Computed values

When S on As's site next to a vacancy of Ga in zinc-blende GaAs in F-43m (charge -1, spin 1/2, about Cs symmetry, nucleus: As with 4 Ga at 2.45 to 2.47 Å, 4.16 Å from the atom with the most spin, mean of 2 alike) is calculated with r2SCAN on HSE06 geometries, the net spin on the atom (in its Voronoi cell) is 0.026 electrons.
When a pair made of Ta replacing Hf and Sn replacing Hf (Ta_Hf–Sn_Hf) in m-HfO2 (charge 0, spin 1/2, about C1 symmetry, nucleus: Sn with 7 O at 2.05 to 2.44 Å, part of the defect and with the most spin) is calculated with DD-PBE0 on HSE06 geometries (remark: this charge is never the stable one), the net spin on the atom (in its Voronoi cell) is 0.373 electrons.
When a pair made of H in an interstitial position and Sn replacing Ge (H_i–Sn_Ge) in zincblende SiGe (an ordered alloy, charge 0, spin 1/2, about C3v symmetry, nucleus: Si with 1 H at 1.56 Å, 3 Ge at 2.39 Å and 1 Sn at 2.85 Å, 2.85 Å from the atom with the most spin) is calculated with HSE06 (remark: this charge is never the stable one; sensitive to the k-mesh), the net spin on the atom (in its Voronoi cell) is 0.062 electrons, the net p spin on the atom (in its PAW sphere) is -0.007 electrons and the net d spin on the atom (in its PAW sphere) is 0.018 electrons.
When a pair made of antisite Si on the N sublattice and Hf replacing Si (Si_N–Hf_Si) in β-Si3N4 in P6_3/m, #176 (charge 0, spin 1/2, on the N site with 3 Si at a mean 1.74 Å, about C1 symmetry, nucleus: Si with 4 N at 1.71 to 1.73 Å, 5.14 Å from the atom with the most spin) is calculated with DD-PBE0 on HSE06 geometries, the net spin on the atom (in its Voronoi cell) is 0.004 electrons.
When a pair made of an O vacancy and La replacing Hf (V_O–La_Hf) in HfZrO4 in Pc, #7 (polar orthorhombic phase, Hf and Zr in alternate (001) planes, charge -2, spin 1/2, on the O site with 2 Hf and 1 Zr at a mean 2.11 Å, about C1 symmetry, nucleus: Zr with 7 O at 2.00 to 2.29 Å, with the most spin) is calculated with PBEsol on HSE06 geometries, the net spin on the atom (in its Voronoi cell) is 0.193 electrons.
When a pair made of Ti replacing Hf and antisite Si on the Hf sublattice (Ti_Hf–Si_Hf) in zircon-type HfSiO4 (charge -1, spin 1/2, about Cs symmetry, nucleus: Si with 4 O at 1.63 to 1.65 Å, 3.12 Å from the atom with the most spin) is calculated with DD-PBE0 on HSE06 geometries, the net spin on the atom (in its Voronoi cell) is 0.001 electrons.
We ran r2SCAN on HSE06 geometries on a pair made of F in an interstitial position and As replacing N (F_i–As_N) in hexagonal GaN (charge 0, spin 1/2, about Cs symmetry, nucleus: F with 3 Ga at 2.04 to 2.15 Å and 1 As at 2.15 Å, part of the defect, 2.15 Å from the atom with the most spin) (remark: this charge is never the stable one) and found that its net spin on the atom (in its Voronoi cell) is 0.124 electrons.
When antisite Ga on the P sublattice (Ga_P) in cubic GaP (charge -1, spin 1/2, about Cs symmetry, nucleus: Ga with 4 Ga at 2.35 to 2.52 Å, part of the defect and with the most spin) is calculated with r2SCAN on HSE06 geometries, the net spin on the atom (in its Voronoi cell) is 0.251 electrons.
We ran r2SCAN on HSE06 geometries on vanadium replacing Si in β-SiC (3C polytype, charge -1, spin 1, about Td symmetry, nucleus: Si with 4 C at 1.88 to 1.89 Å, 4.35 Å from the atom with the most spin, mean of 6 alike) and found that its net spin on the atom (in its Voronoi cell) is 0.001 electrons.
We ran HSE06 on a pair made of Ge replacing La and F replacing O (Ge_La–F_O) in hexagonal La2O3 in P-3m1, #164 (charge +1, spin 1/2, on the O site with 6 La at a mean 2.73 Å, about Cs symmetry, nucleus: La with 7 O at 2.34 to 2.69 Å, 3.47 Å from the atom with the most spin, mean of 2 alike) (remark: this charge is never the stable one) and found that its net spin on the atom (in its Voronoi cell) is 0.005 electrons, its net d spin on the atom (in its PAW sphere) is 0.002 electrons and its net f spin on the atom (in its PAW sphere) is 0.001 electrons.
We ran DD-PBE0 on HSE06 geometries on Rh in an interstitial position (Rh_i) in diamond cubic Si in Fd-3m, #227 (charge +1, spin 1, about Td symmetry, nucleus: Rh with 10 Si at 2.45 to 2.75 Å, part of the defect and with the most spin) and found that its net spin on the atom (in its Voronoi cell) is 0.669 electrons.
When a pair made of N replacing O and N replacing O (N_O–N_O) in bixbyite Y2O3 (charge +3, spin 1/2, about C1 symmetry, nucleus: Y with 5 O at 2.15 to 2.31 Å and 1 N at 2.62 Å, 3.35 Å from the atom with the most spin) is calculated with DD-PBE0 on HSE06 geometries, the net spin on the atom (in its Voronoi cell) is 0.013 electrons.
When a pair made of Ca replacing Al and C replacing N (Ca_Al–C_N) in 2H-AlN (charge -1, spin 1/2, about C3v symmetry, nucleus: Al with 4 N at 1.87 to 1.89 Å, 4.16 Å from the atom with the most spin, mean of 6 alike) is calculated with DD-PBE0 on HSE06 geometries, the net spin on the atom (in its Voronoi cell) is 0.002 electrons.
When Au replacing Ge (Au_Ge) in rutile GeO2 (charge -1, spin 1, about D2h symmetry, nucleus: Au with 6 O at 2.07 to 2.08 Å, part of the defect and with the most spin) is calculated with PBEsol on HSE06 geometries, the net spin on the atom (in its Voronoi cell) is 0.906 electrons.
We ran r2SCAN on HSE06 geometries on a pair made of a substitutional Si impurity and a substitutional N impurity (Si_Ge–N_Ge) in diamond-cubic Ge (at the measured lattice, charge 0, spin 1/2, about Cs symmetry, nucleus: Ge with 4 Ge at 2.45 Å, 6.17 Å from the atom with the most spin, mean of 2 alike) and found that its net spin on the atom (in its Voronoi cell) is 0.020 electrons.
We ran PBEsol on HSE06 geometries on a pair made of Cu in an interstitial position and Sn replacing Si (Cu_i–Sn_Si) in quartz (SiO2) in P3_221, #154 (charge +2, spin 1/2, about C1 symmetry, nucleus: Sn with 4 O at 1.86 to 2.00 Å, part of the defect, 2.98 Å from the atom with the most spin) and found that its net spin on the atom (in its Voronoi cell) is 0.001 electrons.
When Ni on Ti's site in anatase TiO2 in I41/amd (charge +2, spin 1, about C2 symmetry, nucleus: Ti with 6 O at 1.87 to 2.37 Å, 2.37 Å from the atom with the most spin, mean of 2 alike) is calculated with DD-PBE0 on HSE06 geometries (remark: a lower, rearranged state exists), the net spin on the atom (in its Voronoi cell) is -0.008 electrons.
When a pair made of N replacing O and Cl replacing O (N_O–Cl_O) in monoclinic ZrO2 in P2_1/c, #14 (charge +1, spin 1/2, on the O site with 3 Zr at a mean 2.09 Å and the O site with 3 Zr at a mean 2.09 Å, about C1 symmetry, nucleus: Zr with 5 O at 2.04 to 2.24 Å, 1 N at 2.16 Å and 1 Cl at 2.63 Å, 2.16 Å from the atom with the most spin) is calculated with DD-PBE0 on HSE06 geometries (remark: this charge is never the stable one), the net spin on the atom (in its Voronoi cell) is -0.006 electrons.
We ran PBEsol on HSE06 geometries on Ag replacing Sn (Ag_Sn) in rutile SnO2 in P4_2/mnm, #136 (charge -1, spin 1, about D2h symmetry, nucleus: Sn with 6 O at 2.02 to 2.08 Å, 3.71 Å from the atom with the most spin, mean of 4 alike) and found that its net spin on the atom (in its Voronoi cell) is 0.002 electrons.